With DFT-PBEsol, we obtain for In4P2AsSb (P3m1) (-2% biaxial strain in the (0001) plane) an E_strain of 8.423 meV per atom and an average in-plane stress (tensile positive) of -2.420 GPa.